Relaxed structures from a DFT study of the reaction PH3(g) → PH2* + H* (dissociative adsorption; PH2 goes to the Al atom and H to the N atom) at two bonded surface atoms (bare Al and bare N) on clean AlN(11-20)

They can include metastable forms, forms that only their symmetry keeps from distorting, and reference structures, such as a clean host or a free molecule. Many lattices were held, and may come from another functional. Learned potentials proposed many of the starting structures, and made any amorphous part.

A slab (40 Al, 19 H, 40 N and 1 P atoms), relaxed in r2SCAN+rVV10 with the first 32 atoms held:
100
Lattice="10.7519 0 0 0 9.9456 0 0 0 22.5" pbc="T T F"
H 3.729 1.994 6
H 9.105 1.994 6
H 1.647 4.48 6
H 7.022 4.48 6
H 3.729 6.966 6
H 9.105 6.966 6
H 1.647 9.453 6
H 7.022 9.453 6
H 1.376 2.213 6.469
H 6.752 2.213 6.469
H 4 4.699 6.469
H 9.376 4.699 6.469
H 1.376 7.186 6.469
H 6.752 7.186 6.469
H 4 9.672 6.469
H 9.376 9.672 6.469
Al 0.896 0 7.3
Al 6.272 0 7.3
N 0.896 1.898 7.3
N 6.272 1.898 7.3
Al 4.48 2.486 7.3
Al 9.856 2.486 7.3
N 4.48 4.385 7.3
N 9.856 4.385 7.3
Al 0.896 4.973 7.3
Al 6.272 4.973 7.3
N 0.896 6.871 7.3
N 6.272 6.871 7.3
Al 4.48 7.459 7.3
Al 9.856 7.459 7.3
N 4.48 9.357 7.3
N 9.856 9.357 7.3
Al 3.56 0.023 8.845
Al 8.934 0.023 8.844
Al 1.818 2.511 8.843
Al 7.19 2.513 8.846
Al 3.563 4.997 8.847
Al 8.933 4.996 8.845
Al 1.817 7.483 8.845
Al 7.19 7.481 8.847
N 3.599 1.911 8.862
N 8.973 1.912 8.861
N 1.779 4.398 8.862
N 7.151 4.4 8.867
N 3.598 6.885 8.862
N 8.974 6.884 8.862
N 1.778 9.371 8.862
N 7.154 9.37 8.861
Al 0.884 0.018 10.391
Al 6.26 0.016 10.392
N 0.912 1.918 10.393
N 6.287 1.916 10.395
Al 4.494 2.507 10.39
Al 9.868 2.505 10.386
N 4.466 4.403 10.393
N 9.845 4.404 10.395
Al 0.889 4.992 10.392
Al 6.262 4.991 10.413
N 0.91 6.891 10.393
N 6.286 6.891 10.393
Al 4.493 7.476 10.393
Al 9.866 7.477 10.391
N 4.465 9.375 10.391
N 9.841 9.377 10.393
Al 3.57 0.002 11.991
Al 8.941 0.006 11.991
N 3.591 1.898 11.953
N 8.963 1.902 11.955
Al 1.818 2.496 11.988
Al 7.181 2.5 11.991
N 1.795 4.391 11.959
N 7.166 4.39 11.964
Al 3.589 4.981 12.003
Al 8.938 4.978 11.987
N 3.584 6.876 11.955
N 8.963 6.875 11.958
Al 1.809 7.464 11.992
Al 7.174 7.458 11.999
N 1.788 9.36 11.956
N 7.165 9.36 11.957
Al 0.739 0.11 13.31
Al 6.106 0.099 13.311
Al 4.641 2.603 13.305
Al 10.034 2.594 13.288
Al 0.738 5.083 13.308
Al 4.644 7.559 13.308
Al 10.016 7.575 13.305
Al 6.184 5.046 13.438
N 0.909 1.877 13.482
N 6.275 1.87 13.492
N 4.492 4.367 13.485
N 9.85 4.36 13.495
N 0.895 6.85 13.487
N 6.273 6.853 13.486
N 4.471 9.329 13.482
N 9.854 9.342 13.486
P 7.375 4.258 15.483
H 8.104 3.064 15.577
H 8.258 5.145 16.129
H 6.474 4.038 16.55

A slab (40 Al, 19 H, 40 N and 1 P atoms), relaxed in r2SCAN+rVV10 with the first 32 atoms held:
100
Lattice="10.7519 0 0 0 9.9456 0 0 0 22.5" pbc="T T F"
H 3.729 1.994 6
H 9.105 1.994 6
H 1.647 4.48 6
H 7.022 4.48 6
H 3.729 6.966 6
H 9.105 6.966 6
H 1.647 9.453 6
H 7.022 9.453 6
H 1.376 2.213 6.469
H 6.752 2.213 6.469
H 4 4.699 6.469
H 9.376 4.699 6.469
H 1.376 7.186 6.469
H 6.752 7.186 6.469
H 4 9.672 6.469
H 9.376 9.672 6.469
Al 0.896 0 7.3
Al 6.272 0 7.3
N 0.896 1.898 7.3
N 6.272 1.898 7.3
Al 4.48 2.486 7.3
Al 9.856 2.486 7.3
N 4.48 4.385 7.3
N 9.856 4.385 7.3
Al 0.896 4.973 7.3
Al 6.272 4.973 7.3
N 0.896 6.871 7.3
N 6.272 6.871 7.3
Al 4.48 7.459 7.3
Al 9.856 7.459 7.3
N 4.48 9.357 7.3
N 9.856 9.357 7.3
Al 3.559 0.024 8.841
Al 8.934 0.023 8.844
Al 1.815 2.512 8.843
Al 7.193 2.515 8.845
Al 3.565 4.996 8.847
Al 8.93 4.997 8.844
Al 1.814 7.483 8.845
Al 7.191 7.481 8.844
N 3.597 1.913 8.86
N 8.974 1.911 8.862
N 1.782 4.4 8.864
N 7.147 4.401 8.874
N 3.597 6.883 8.864
N 8.973 6.884 8.861
N 1.778 9.372 8.862
N 7.153 9.37 8.86
Al 0.88 0.021 10.389
Al 6.266 0.017 10.393
N 0.909 1.922 10.39
N 6.291 1.917 10.391
Al 4.501 2.501 10.381
Al 9.864 2.505 10.395
N 4.474 4.399 10.408
N 9.837 4.403 10.387
Al 0.878 4.994 10.389
Al 6.273 4.994 10.436
N 0.906 6.892 10.391
N 6.284 6.889 10.384
Al 4.498 7.482 10.387
Al 9.86 7.476 10.397
N 4.466 9.38 10.388
N 9.841 9.375 10.39
N 3.581 1.915 11.942
Al 3.573 5.009 11.946
N 7.17 9.346 11.948
Al 3.565 0.013 11.978
N 8.967 1.895 11.962
Al 1.798 2.5 11.987
Al 7.192 2.501 11.994
N 1.807 4.398 11.954
N 7.143 4.388 11.999
Al 8.931 4.968 11.992
N 3.577 6.883 11.954
N 8.956 6.868 11.961
Al 7.165 7.443 11.997
Al 1.797 7.478 11.988
N 1.787 9.37 11.951
Al 8.944 9.944 11.991
Al 0.736 0.108 13.315
Al 6.125 0.078 13.31
Al 4.648 2.516 13.3
Al 10.017 2.592 13.324
Al 0.729 5.096 13.289
Al 4.644 7.599 13.289
Al 10.004 7.561 13.325
N 9.876 4.357 13.45
N 6.275 1.845 13.458
N 0.908 1.877 13.483
N 4.48 4.344 13.49
N 0.9 6.858 13.481
N 6.236 6.853 13.46
N 9.856 9.332 13.48
N 4.463 9.363 13.473
Al 6.342 5.038 13.625
H 4.042 4.627 14.369
H 7.885 3.309 15.426
P 6.973 4.331 15.785
H 7.975 5.319 15.981

A slab (40 Al, 19 H, 40 N and 1 P atoms), relaxed in r2SCAN+rVV10 with the first 32 atoms held:
100
Lattice="10.7519 0 0 0 9.9456 0 0 0 22.5" pbc="T T F"
H 3.729 1.994 6
H 9.105 1.994 6
H 1.647 4.48 6
H 7.022 4.48 6
H 3.729 6.966 6
H 9.105 6.966 6
H 1.647 9.453 6
H 7.022 9.453 6
H 1.376 2.213 6.469
H 6.752 2.213 6.469
H 4 4.699 6.469
H 9.376 4.699 6.469
H 1.376 7.186 6.469
H 6.752 7.186 6.469
H 4 9.672 6.469
H 9.376 9.672 6.469
Al 0.896 0 7.3
Al 6.272 0 7.3
N 0.896 1.898 7.3
N 6.272 1.898 7.3
Al 4.48 2.486 7.3
Al 9.856 2.486 7.3
N 4.48 4.385 7.3
N 9.856 4.385 7.3
Al 0.896 4.973 7.3
Al 6.272 4.973 7.3
N 0.896 6.871 7.3
N 6.272 6.871 7.3
Al 4.48 7.459 7.3
Al 9.856 7.459 7.3
N 4.48 9.357 7.3
N 9.856 9.357 7.3
Al 3.559 0.024 8.844
Al 8.937 0.021 8.846
Al 1.815 2.51 8.845
Al 7.194 2.51 8.844
Al 3.558 4.998 8.844
Al 8.938 5 8.846
Al 1.813 7.483 8.847
Al 7.195 7.483 8.846
N 3.598 1.912 8.862
N 8.974 1.911 8.861
N 1.778 4.397 8.86
N 7.155 4.398 8.861
N 3.596 6.884 8.861
N 8.977 6.887 8.867
N 1.779 9.371 8.861
N 7.154 9.371 8.862
Al 0.883 0.015 10.391
Al 6.261 0.018 10.39
N 0.91 1.915 10.39
N 6.286 1.918 10.393
Al 4.492 2.506 10.39
Al 9.867 2.502 10.39
N 4.465 4.405 10.393
N 9.841 4.402 10.394
Al 0.882 4.993 10.389
Al 6.26 4.992 10.386
N 0.911 6.889 10.392
N 6.283 6.89 10.395
Al 4.487 7.477 10.392
Al 9.866 7.477 10.413
N 4.467 9.376 10.392
N 9.842 9.378 10.393
Al 3.567 0.005 11.99
N 3.587 1.901 11.954
N 8.962 1.9 11.956
Al 1.805 2.489 11.989
Al 7.186 2.493 11.99
N 1.785 4.384 11.952
N 7.165 4.389 11.955
Al 3.558 4.982 11.988
Al 8.947 4.986 11.99
N 3.582 6.877 11.959
N 8.962 6.876 11.964
Al 1.788 7.468 12.002
Al 7.19 7.463 11.988
N 1.792 9.362 11.955
N 7.164 9.361 11.958
Al 8.952 9.943 11.998
Al 0.729 0.099 13.306
Al 6.11 0.117 13.303
Al 4.636 2.597 13.308
Al 10.021 2.587 13.308
Al 0.736 5.09 13.304
Al 6.095 5.081 13.288
Al 4.638 7.57 13.309
Al 9.943 7.533 13.438
N 0.903 1.87 13.481
N 6.273 1.884 13.485
N 4.466 4.364 13.482
N 9.853 4.356 13.491
N 6.278 6.847 13.496
N 0.884 6.854 13.484
N 4.48 9.337 13.485
N 9.851 9.339 13.486
P 8.752 6.737 15.48
H 8.044 5.529 15.567
H 7.854 7.61 16.123
H 9.651 6.531 16.552
